DFT results

Sr2LuBiO6 in P21/c by r2SCAN meta-GGA => smallest cell that fits Ge(001) within 2% 241 Å², strain at the best simple match to Ge(001) 3.9 %
Ca2Ga2Se2S3 in P-3m1 by r2SCAN meta-GGA => smallest cell that fits Ge(001) within 2% 145 Å², strain at the best simple match to Ge(001) 2.3 %